Simulation summary

crystal  space group  theory  result
Zr6Ni16Si7  Fm-3m  DFT-r2SCAN  redness (a*) -1
Ti2Ni-type Mg2Pd  -  DFT-r2SCAN  yellowness (b*) 8
Fe5B3  I4/mcm  DFT-r2SCAN  yellowness (b*) 2; metric chroma C*_ab 2
Fe2AlB2  P4/mbm  DFT-r2SCAN  metric chroma C*_ab 5
Sc2HfN2  R-3m  DFT-r2SCAN  CIE 1976 lightness 76; redness (a*) 3; yellowness (b*) 7; metric chroma C*_ab 7
C15 PuRh2  -  DFT-r2SCAN  CIE 1976 lightness 83; redness (a*) 1; yellowness (b*) 5; metric chroma C*_ab 5
Pt5TlSi  P4/mmm  DFT-r2SCAN  yellowness (b*) 1
YbFe4Ge2  P4_2/mnm  DFT-r2SCAN  metric chroma C*_ab 6
ZnMn2Se4  Fd-3m  DFT-r2SCAN  redness (a*) 5; yellowness (b*) -7
MgFe2Rh4Al  P4/mmm  DFT-r2SCAN  yellowness (b*) -1
Er2Au2In  P4/mbm  DFT-r2SCAN  yellowness (b*) 8
Rh2MnSb  I4/mmm  DFT-r2SCAN  metric chroma C*_ab 3
Ag2PF6  C2/c  DFT-r2SCAN  CIE 1976 lightness 54; redness (a*) 17; yellowness (b*) 38; metric chroma C*_ab 41
CeCu2Al5  Immm  DFT-r2SCAN  CIE 1976 lightness 83; redness (a*) -1; yellowness (b*) 0.00; metric chroma C*_ab 1
Mg6ZnIn5  P2/m  DFT-r2SCAN  yellowness (b*) 0.00
Co2PtS4  Fd-3m  DFT-r2SCAN  yellowness (b*) 0.00
Hf4C3N  Pm-3m  DFT-r2SCAN  metric chroma C*_ab 2
CeNi2Sn2  I4/mmm  DFT-r2SCAN  yellowness (b*) -2; metric chroma C*_ab 5